Q: What does r2SCAN give for interstitial Fe in diamond (C) (q = +2)?
A: The interatomic distance r between Fe and its 8th–10th closest C atoms is 1.97 Å and the radial spring constant between iron and the 8th to 10th closest carbon atoms is 11.9 eV/Å².